Computed values

PBEsol on HSE06 geometries gives a Be_Si-Ti_Si pair in 4H-silicon carbide (P6_3mc) (4H, charge state 0, S = 1, Si(h) and Si(k) sites, approx. Cs symmetry) (remark: such values missed their lab check; not corrected for spin contamination) a spin-spin dipolar zero-field splitting parameter D of 1545 MHz and a spin-spin ZFS parameter abs(ESS) of 261 MHz.
HSE06 predicts that a C_N-Ga_Al pair in aluminum nitride (AlN) (q = +1, S = 1, approximate C1 symmetry) (remark: such values missed their lab check; not corrected for spin contamination; values under 150 MHz may be the supercell's) has a spin-spin dipolar zero-field splitting parameter D of 15165 MHz and a spin-spin ZFS parameter abs(ESS) of 138 MHz.